Calculated properties

We ran PBEsol on monoclinic Co1 Fe1 Ni5 Pd4 (space group No. 8) (+1.5% biaxial strain in the (001) plane) and found that its net moment is 0.85 μB/atom.
We ran r²SCAN+rVV10 on tetragonal Al2 Ba2 In1 S8 V1 (space group No. 111) and found that its largest spin moment on one atom is 1.788 μB.
When Pt5Zn3 (space group Cmmm) (-1% uniaxial strain along [001]) is calculated with r2SCAN, the longest distance from Pt to its first shell of neighbours is 2.820 Å and the mean transverse strain is 0.396 %.
We ran r2SCAN on tetragonal Ga1 S4 V2 (space group No. 141) (-1% uniaxial strain along [110]) and found that its net moment is 0.00 μB/atom.
When rhombohedral Fe1 Li1 Se2 (space group No. 166) is calculated with r2SCAN, the density is 4.912 g/cm³, the mean distance to the nearest neighbour is 2.620 Å, the lattice constant a is 3.663 Å, the lattice constant c is 19.27 Å and the mean distance from the Fe site to its 6 nearest neighbours is 2.584 Å.
We ran r2SCAN on HfW3C2N2 (space group C2/m) and found that its volume is 10.8 Å³/atom.
We ran r²SCAN+SOC on Fe3Si (space group Fm-3m) (-4.5% uniaxial strain along [111]) and found that its net moment is 1.46 μB/atom. Measurements on unstrained Fe3Si (D0_3, Fm-3m) find a saturation moment per atom of 1.27 μB (6.5 K, bulk, prepared at 800 C).
We ran r²SCAN+rVV10 on trigonal Bi4 Si1 Te7 (space group No. 164) (at 2 GPa) and found that its change in volume is -5.184 %.
When tetragonal Fe8 Sn1 (space group No. 139) is calculated with r2SCAN (remark: doubtful: it includes the strain energy of another functional's geometry), the energy of formation is 0.15 eV/atom.
We ran r2SCAN on tetragonal Ge1 Li2 Ra1 Se4 (space group No. 121) and found that its energy of formation is -1.32 eV/atom.
We ran PET-OMat-S (machine-learned potential) on CoAg2Sn4 (space group C2/m) and found that its bulk modulus is 70 GPa.
We ran HSE06 on cubic CmPd3 (space group No. 221) (+1.5% uniaxial strain along [110]) and found that its net moment is 0.00 μB/atom.
When rhombohedral B2 Cr1 Ga1 O6 (space group No. 148) is calculated with WC (remark: doubtful), the hole mass (harmonic mean over directions) is 3.913 m_e.
We ran r2SCAN on tetragonal Ag1 In2 Ni3 Zr2 (space group No. 115) (+3% uniaxial strain along [001], other dimensions held) and found that its density of states within about 0.2 eV of the Fermi level is 0.649 states/eV per atom, its energy relative to the unstrained cell is 7.264 meV/atom and its uniaxial stress, positive in tension is 4.636 GPa.
We ran PBEsol on tetragonal Au5 Mn1 Sb1 (space group No. 123) and found that its density is 14.62 g/cm³, its mean distance to the nearest neighbour is 2.837 Å, its lattice constant a is 3.998 Å, its lattice constant c is 8.252 Å and its mean distance from the Au site to its first shell of neighbours is 2.849 Å.
We ran MACE-MPA-0 (machine-learned potential) on SrCaHf2O6 (space group P4/mmm) and found that its elastic constant C44 is 66.03 GPa, its Poisson's ratio (Hill average) is 0.274, its longitudinal speed of sound in a polycrystal is 6.444 km/s, its transverse speed of sound in a polycrystal is 3.596 km/s and its elastic Debye temperature is 494.6 K.
We ran MACE-MPA-0 (machine-learned potential) on monoclinic Al6 Cu1 Ru2 (space group No. 12) (C2/m order) and found that its bulk modulus is 108 GPa.
We ran LDA on triclinic Sc2 Se2 Sn1 Te2 (space group No. 1) (remark: doubtful: the gap is so narrow that the bands may be crossed or inverted) and found that its theoretical band gap is 0.06 eV.
We ran MACE-MPA-0 (machine-learned potential) on Co5Ni3 (space group I-4m2) and found that its shear modulus (Hill average) is 116.1 GPa, its Young's modulus (Hill average) is 296.1 GPa, its elastic constant C11 is 323.1 GPa, its elastic constant C12 is 162.1 GPa, its elastic constant C13 is 169.6 GPa and its elastic constant C33 is 328.9 GPa.
We ran GW (G₀W₀@HSE06) on tetragonal Bi3 O2 S3 (space group No. 139) (at 1 GPa) and found that its theoretical smallest direct gap is 0.922 eV.
We ran LDA on cubic Cr4 Mo1 Zn1 (space group No. 216) and found that its volume is 12.0 Å³/atom.
We ran HSE06 on tetragonal Ge1 Li10 P2 S12 (space group No. 105) and found that its mean electron mass is 0.46 m_e.
We ran GLLB-SC on trigonal Cd6 S7 Se1 Sn2 (space group No. 156) and found that its mean electron mass is 0.36 m_e.
We ran PBEsol on half-Heusler ErNiSb (space group F-43m) (-1% biaxial strain in the (110) plane) and found that its density of states within about 0.2 eV of the Fermi level is 2.589 states/eV per atom, its mean Fermi velocity is 0.519 10⁵ m/s, its spin polarisation near the Fermi level is -92.71 %, its largest spin moment on one atom is 2.662 μB, its energy relative to the unstrained cell is 2.147 meV/atom and its mean in-plane stress, positive in tension is -1.840 GPa.
When hexagonal Cr6 Ge6 Hf1 (space group No. 191) is calculated with PBE, the net moment is 0.00 μB/atom.
We ran r2SCAN on Hg3MgS4 (space group Amm2) and found that its theoretical band gap is 0.51 eV.
When orthorhombic ordered NiGe0.5Si0.5 (space group No. 26) (+0.8% uniaxial strain along [100]) is calculated with PBEsol, the energy relative to the unstrained cell is 0.282 meV/atom and the uniaxial stress, positive in tension is 0.677 GPa.
We ran PBEsol+SOC on rhombohedral Cr1 Hf3 N4 (space group No. 166) and found that its density of states within about 0.2 eV of the Fermi level is 0.268 states/eV per atom, its largest spin moment on one atom is 1.919 μB and its largest orbital moment on one atom, in size is 0.015 μB.
We ran HSE06 on monoclinic In1 Sr2 Te4 Y1 (space group No. 10) and found that its energy of formation is -1.48 eV/atom.
When monoclinic Ag1 Se3 Sn2 (space group No. 15) is calculated with WC (remark: doubtful: it includes the strain energy of another functional's geometry), the energy relative to the Immm order is 7.865 meV/atom.
When monoclinic Al2 F8 Hf1 (space group No. 12) (on the lattice of HfGa2F8) is calculated with HSE06, the theoretical band gap is 3.92 eV.
When monoclinic Al1 Ga2 In3 P6 (space group No. 6) (at 3 GPa) is calculated with r2SCAN, the volume is 22.1 Å³/atom.